Calculated properties

## trigonal PbZnS₂ [P3m1]
LDA results
hole eff. mass (directional harmonic avg.): 0.486 mₑ
C11: 84.31 GPa
C12: 36.82 GPa
C13: 25.59 GPa
C33: 68.00 GPa

## LiSc2Ga2 [P4/mbm], +2.4% biaxial strain in the (100) plane
r²SCAN results
remark: doubtful: the k-mesh, or the interpolation on it, may be too coarse
D(E) averaged from about 0.2 eV below to about 0.2 eV above EF: 0.715 states/eV per atom